DFT results

Compound  System  Functional  R(H-Br) in the transition-state geometry, new bond [Å]  R(Sn-O) in the transition-state geometry, new bond [Å]  Transition-state interatomic distance of the O–H bond broken in the reaction [Å]  Transition-state interatomic distance of the Sn–Br bond broken in the reaction [Å]  Lower bound on the imaginary frequency of the transition state [1/cm]
bixbyite In2O3(111) with a bridging hydroxyl coverage of 3.4 OH/nm²  reaction O-SnBr3* + H2O → O-SnBr2(OH)* + HBr (co-reactant's ligand exchange; following O-H* + SnBr4 → O-SnBr3* + HBr; the grafted Sn is bonded to one O and one OH of the surface), 1.78 nm² supercell  r2SCAN+rVV10  1.43  2.01  2.31  4.86  70